DFT results

Crystal	Symmetry	System	Method	Result
Nd3AgSiSe7	P63	at 300 K	r2SCAN+rVV10	intragrain lattice thermal conductivity along a for a grain size of 100 nm 0.97 W m⁻¹ K⁻¹; b-axis κ_ph within one 100 nm crystallite 0.97 W m⁻¹ K⁻¹; lattice thermal conductivity along the c axis within a single 100 nm grain 1.8 W m⁻¹ K⁻¹
Zr2GaC	R-3m	-	r²SCAN	Δ_SC 0.019 meV; superconducting London penetration depth 54 nm; coherence length 5100 nm; electronic specific heat coefficient γ including electron-phonon enhancement 3.9 mJ/(K² mol of formula units); electronic density of states N(E_F) for both spin directions 0.30 per eV per atom; plasma frequency ω_p 4.2 eV